{"compound": "AlAs (F-43m) with Cd on 6.25% of the Al sites (1.4×10²¹ cm⁻³)", "system": "periodic array of neutral dopants, at the undoped r2SCAN lattice, no spin-orbit coupling", "method": "TASK on r²SCAN geometries", "remark": "not checked against measurements", "Bloch character of the unfolded band at the Fermi energy [%]": 61, "contribution of cadmium orbitals to the band on the Fermi surface (FS) [%]": 8.2, "percentage contribution of the replaced atom to the undoped band at the Fermi level [%]": 1.0}
{"compound": "Mo-site-doped 2H-MoTe2 (P63/mmc) with an atomic ratio Ta/(Mo + Ta) of 4.17% (5.4×10²⁰ cm⁻³)", "system": "layered bulk, periodic dopants (q = 0), undoped r2SCAN+rVV10 cell, w/o SOC", "method": "TASK on r²SCAN+rVV10 geometries", "remark": "not checked against measurements", "Bloch character of the unfolded band at the Fermi energy [%]": 69, "contribution of tantalum orbitals to the band on the Fermi surface (FS) [%]": 5.7, "percentage contribution of the replaced atom to the undoped band at the Fermi level [%]": 3.0}
{"compound": "AlP:Cd (F-43m, N_Cd = 7.6×10²⁰ cm⁻³, 3.12% of Al sites)", "system": "neutral dopants in a periodic supercell, undoped r2SCAN lattice parameters, without SOC", "method": "HSE06 on r²SCAN geometries", "remark": "not checked against measurements", "Bloch character of the unfolded band at the Fermi energy [%]": 62, "contribution of cadmium orbitals to the band on the Fermi surface (FS) [%]": 7.1, "percentage contribution of the replaced atom to the undoped band at the Fermi level [%]": 0.5}
{"compound": "InN:C (P63mc, [C] = 2.0×10²¹ cm⁻³, 6.25% of In sites)", "system": "periodic array of neutral dopants, undoped r2SCAN lattice, site symmetry m, no SOC", "method": "LAK on r²SCAN geometries", "remark": "not checked against measurements; the host is distorted throughout the cell", "Bloch character of the unfolded band at the Fermi energy [%]": 58, "contribution of carbon orbitals to the band on the Fermi surface (FS) [%]": 4.5, "percentage contribution of the replaced atom to the undoped band at the Fermi level [%]": 2.6}